SrZnIn (C2/m) was studied in DFT-r2SCAN, where its 44 component of the elastic stiffness tensor in Voigt notation equals 31.8 GPa, its 55 component of the elastic stiffness tensor in Voigt notation equals 21.9 GPa, its 66 component of the elastic stiffness tensor in Voigt notation equals 30.4 GPa, its 15 component of the elastic stiffness tensor in Voigt notation equals 0.7 GPa, its 25 component of the elastic stiffness tensor in Voigt notation equals 8.6 GPa and its 35 component of the elastic stiffness tensor in Voigt notation equals -5.0 GPa. Within r2SCAN+U, LiMnO(PO4) (P-1) is found to have a 24 component of the elastic stiffness tensor in Voigt notation of 23.2 GPa, a 25 component of the elastic stiffness tensor in Voigt notation of 0.1 GPa, a 26 component of the elastic stiffness tensor in Voigt notation of -10.7 GPa, a 34 component of the elastic stiffness tensor in Voigt notation of -12.5 GPa, a 35 component of the elastic stiffness tensor in Voigt notation of -30.9 GPa and a 36 component of the elastic stiffness tensor in Voigt notation of 4.1 GPa. Ba2YFe3O8 (P4/mmm) was studied in r2SCAN+U, where its 11 component of the elastic stiffness tensor in Voigt notation equals 254 GPa, its 12 component of the elastic stiffness tensor in Voigt notation equals 157 GPa, its 13 component of the elastic stiffness tensor in Voigt notation equals 83.7 GPa, its 33 component of the elastic stiffness tensor in Voigt notation equals 186 GPa, its 44 component of the elastic stiffness tensor in Voigt notation equals 69.6 GPa and its 66 component of the elastic stiffness tensor in Voigt notation equals 135 GPa. Within r2SCAN+rVV10, C10H10N6 (P-1) is found to have a 45 component of the elastic stiffness tensor in Voigt notation of 0.6 GPa, a 46 component of the elastic stiffness tensor in Voigt notation of -1.4 GPa and a 56 component of the elastic stiffness tensor in Voigt notation of -1.6 GPa.